First-principles data

[DD-RSH-CAM] β-Si3N4 [P63/m], C on Si's site: minimum C–N interatomic distance in charge state +2 = 1.34 angstrom, distance of the C atom from the lattice site, charge +2 = 0.47 angstrom, minimum C–N interatomic distance in charge state +1 = 1.50 angstrom, distance of the C atom from the lattice site, charge +1 = 0.12 angstrom, minimum C–N interatomic distance in charge state -1 = 1.44 angstrom, distance of the C atom from the lattice site, charge -1 = 0.50 angstrom